Calculated properties

| Crystal | Symmetry | Method | Result |
|---|---|---|---|
| AlPtSi | F4̄3m | r2SCAN | average volume per atom 16.2 Å^3/atom |
| MnAuSe2 | P63/mmc | r2SCAN | shear modulus μ 15 GPa; Young modulus 42 GPa |